Simulation summary

[r2SCAN] LaNi4Ru (space group Cmmm): average volume per atom = 14.9 Å^3/atom
[r2SCAN, against HSE06's band edges] BeGeAs2 (space group Pca21), interstitial H: donor ionization energy ΔED from the conduction band edge = 0.64 eV, EA − EV = 0.62 eV, ionization energy of the deepest defect level, measured from the nearer band edge = 0.62 eV, H⁺ interstitial formation energy at the valence band edge = 1.56 eV
[HSE06, as a correction to r2SCAN+rVV10] YTiSbO6 (space group P312), (2-1-12) surface plane, against: Si (remark: about 0.7 eV less on a face of like energy): HSE06 ionization potential = 8.52 eV, E_vac − EC (HSE06) = 3.88 eV
[r2SCAN+rVV10] In4Sb3P (space group Pmm2): net magnetic moment μ = 0.00 Bohr magnetons per atom
[r2SCAN] Cu4Al3 (space group Cmcm), (001) surface plane: surface energy = 1.16 J m⁻²
[r2SCAN] Co15Ga16Sn (space group Fm-3m): B0 = 166 GPa
[r2SCAN+U] Ni2Al2O2(AsO3)(AsO4) (space group P21/m): average volume per atom = 11.2 Å^3/atom
[r2SCAN+rVV10] Ni2Mn2Th5N9 (space group Immm), (001) surface: work function = 2.14 eV